r²SCAN+rVV10 run on (2×2)-O_hcp/Ru(0001) at θ_O = 0.25, surface Ru atom (bonded to H and 9 Ru; 1.2 Å below the adsorbate-free surface's top heavy atom; one of 3 alike) beside intact adsorbed GaEt3, coverage 0.99 × 10¹⁴ cm⁻² (remark: at best metastable, as a reacted form is lower) finished: Ru-H bond distance = 2.01 Å, shortest Ru-Ru bond distance = 2.57 Å, largest bond length d(Ru–Ru) = 2.71 Å